DFT results

compound	symmetry	case	functional	remark	result
MgK2H4	I4/mmm	ε_biax = +2.4% in the (001) plane	PBE+D3(BJ)	-	strain energy per atom 3.019 meV/atom; ⟨σ∥⟩ (tension positive) 1.252 GPa
Al2GaPAs2	P3m1	ε_biax = +1.5% in the (0001) plane	DFT (PBE)	-	strain energy per atom 4.820 meV/atom; ⟨σ∥⟩ (tension positive) 2.265 GPa
Ti3NbC4	R-3m	ε_biax = +1% in the (0001) plane	GFN1-xTB (tight binding)	-	strain energy per atom 2.889 meV/atom; ⟨σ∥⟩ (tension positive) 4.573 GPa
cubic BaTiO3	Pm-3m	+1.2% biaxial strain in the (001) plane	r2SCAN meta-GGA	-	strain energy per atom 3.509 meV/atom; ⟨σ∥⟩ (tension positive) 3.920 GPa
CdFeCs2C6N6	Fm-3m	ε_biax = -1.2% in the (001) plane	DFT (PBE)	-	strain energy per atom 1.946 meV/atom; ⟨σ∥⟩ (tension positive) -1.272 GPa
SnRb2I6	Fm-3m	ε_biax = -2.4% in the (001) plane	DFT (PBE)	-	strain energy per atom 1.822 meV/atom; ⟨σ∥⟩ (tension positive) -0.258 GPa
MnMgSe2	Cm	biaxially strained by +1.5% in the (001) plane, cell otherwise fixed	PET-OMat-S+D3(BJ) (machine-learned potential)	-	strain energy per atom 3.852 meV/atom; ⟨σ∥⟩ (tension positive) 1.579 GPa
monoclinic Ga2O3	-	ε_biax = +1.5% in the (001) plane	GFN1-xTB (tight binding)	-	strain energy per atom 3.877 meV/atom; ⟨σ∥⟩ (tension positive) 3.619 GPa
CeNO4	Cmcm	-1.5% uniaxial strain along [100]	MACE-MPA-0 (machine-learned potential)	-	strain energy per atom 0.467 meV/atom; applied uniaxial stress (σ > 0 for tension) -0.639 GPa
MnKRbF4	I4mm	ε_biax = -1.5% in the (100) plane	SevenNet-0+D3(BJ) (machine-learned potential)	-	strain energy per atom 2.119 meV/atom; ⟨σ∥⟩ (tension positive) -1.334 GPa
orthorhombic MgSiN2	-	ε_biax = -0.5% in the (010) plane	PET-OMAD-S (machine-learned potential)	-	strain energy per atom 0.436 meV/atom; ⟨σ∥⟩ (tension positive) -1.299 GPa
GeSiO4	Cmmm	+4.5% shear deformation between [010] and [100]	DFT (PBEsol)	-	strain energy per atom 3.766 meV/atom; shearing stress 3.242 GPa
InScYN3	P3m1	biaxially strained by +1.6% in the (10-10) plane, cell otherwise fixed	DFT (PBEsol)	-	strain energy per atom 8.304 meV/atom; ⟨σ∥⟩ (tension positive) 6.576 GPa
Ti2CaBaO6	P4/mmm	biaxially strained by +3% in the (001) plane, cell otherwise fixed	DFT (PBEsol)	doubtful	strain energy per atom 26.31 meV/atom
In2S2Se	Cc	ε_biax = -4.5% in the (001) plane	DFT (PBEsol)	-	strain energy per atom 43.58 meV/atom; ⟨σ∥⟩ (tension positive) -6.755 GPa
SnNa4O3	Cc	biaxially strained by -2.4% in the (100) plane, cell otherwise fixed	MACE-MPA-0+D3(BJ) (machine-learned potential)	-	strain energy per atom 5.736 meV/atom; ⟨σ∥⟩ (tension positive) -2.473 GPa